{"formula": "AgYb", "sg": "Pm3̄m", "xc": "DFT-r2SCAN", "net spin moment [μB per atom]": 0.00}
{"formula": "skutterudite rhodium triantimonide", "xc": "DFT-r2SCAN", "net spin moment [μB per atom]": 0.00}